## monoclinic Ge$_{2}$COS (#9)
DFT (PBE) results
average bond length from Ge to its 2 closest atoms: 1.850 Å